DFT-r2SCAN predicts that the La-Sc-Au-In compound LaScAu4In2 [R-3m, no. 166] has a Sc–Au nearest-neighbor distance of 2.79 Å, an Au–In nearest-neighbor distance of 2.88 Å and a La–Au nearest-neighbor distance of 3.15 Å.

DFT-r2SCAN predicts that ScMg6Zr [P4/mmm] has a closest Mg–Mg contact distance of 3.15 Å, a Mg–Zr nearest-neighbor distance of 3.15 Å and a Sc–Mg nearest-neighbor distance of 3.17 Å.